Calculated properties

Q: What does DFT-PBEsol give for Zr₂Hf₄C₅N (space group C2) (remark: doubtful: it includes the strain energy of another functional's geometry)?
A: The ΔE_mix vs. Immm ZrHf₂N₃ and Immm ZrHf₂C₃ is -36.90 meV atom⁻¹.